optB88-vdW//rev-vdW-DF2 run on reaction MoH2(EtCp)2* → MoH2(EtCp)* + (EtCp)* on Mo(110) precovered with 1.7 (EtCp) per nm², 1.75 nm² surface supercell (remark: the same calculation in rev-vdW-DF2 missed its lab check on clean surfaces' barriers; only an estimate, as no saddle converged) finished: E_TS − E(gas-phase reactant) = -3.25 eV, ΔE_a,app (covered − clean), with gas-phase reference states = 1.06 eV
RPBE//rev-vdW-DF2 run on reaction Ru(CH2CHCH2)2(cod)* → Ru(CH2CHCH2)(cod)* + CH2CHCH2* on Ru(0001) precovered with 7.5 O per nm², 1.59 nm² cell, cod: 1,5-cyclooctadiene (remark: any barrier to entering the layer is left out; the saddle is mainly another motion than the bond's breaking) finished: E_TS − E(gas-phase reactant) = 1.29 eV
RPBE//rev-vdW-DF2 run on *Rh(CH₂CHCH₂)₃ → *Rh(CH₂CHCH₂)₂(CH₂CHCH) + *H on Rh(211) predosed with hydrogen to 11.2 atoms nm⁻², 1.78 nm² surface supercell (remark: any barrier to entering the layer is left out; only an estimate, as no saddle converged) finished: E_TS − E(gas-phase reactant) = 0.81 eV